Computed values

Task: estimate the r²SCAN result for the (11-20) surface of Ga2NAs [R3m] (7.1 Å film).
Answer: E_vac − E_CBM 4.34 eV

Q: What does PBE give for the Ruddlesden-Popper Ba2SnO4 (001) surface [I4/mmm] (19.9 Å slab)?
A: The E_vac − E_CBM is 1.12 eV.

Q: What does HSE06@PBE give for GeSb2Se4 [R3m] (remark: doubtful: the step to a band edge, which was taken from another method's bands, may not hold here)?
A: The calculated max. energy gap near EF is 0.361 eV and the calculated energy gap between occupied and unoccupied states is 0.361 eV.

Task: estimate the PBEsol result for 4H-ZnS (with +1.6% equibiaxial strain applied parallel to (0001)).
Answer: unit-cell parameter a 3.847 Å and lattice parameter c 12.27 Å
In experiments on unstrained ZnS (4H, P63mc), a = 3.82, c = 12.48 Å.

Q: What does PBE give for tin replacing sodium (SnNa) in NaH [Fm-3m] (1-in-16 replacement) (remark: doubtful: it includes the strain energy of another functional's geometry)?
A: The energy of substitution is 3.29 eV.

Task: estimate the r²SCAN+D3(BJ) result for a sheet of CuInTe2 [P-4m2] (2 layers).
Answer: ionization potential 4.64 eV

Q: What does MACE-MPA-0+D3(BJ) (machine-learned potential) give for the θ-Al2O3 (001) surface [C2/m] (22.0 Å slab)?
A: The surface energy σ is 1.75 J m-2.
In experiments on Al2O3 (phase not stated), the mean surface energy is 0.905 J/m² (face).

Q: What does PBEsol give for NiZnAs2Te2 [Pmn2_1]?
A: The atomic volume is 24.4 Å^3/atom.